Compound & Symmetry & Case & Theory & Result \\
\hline
Si5C2Ge3 & Cm & Ga_Si defect (site 3 of 5), 1/15 substitution & r²SCAN & average DOS within approximately ±0.4 eV of the Fermi level 0.127 states/eV per atom \\
MnCo4Ni3 & P-4m2 & - & PBE & average DOS within approximately ±0.4 eV of the Fermi level 1.217 states/eV per atom; spin polarisation in the vicinity of the Fermi level -41.00 %; maximum atom-resolved spin moment 3.030 μB \\
Si2CGe & P3m1 & - & PBE & average DOS within approximately ±0.4 eV of the Fermi level 0.194 states/eV per atom \\
Sr2Sc2CAs2 & P-6m2 & - & PBEsol & average DOS within approximately ±0.4 eV of the Fermi level 0.459 states/eV per atom \\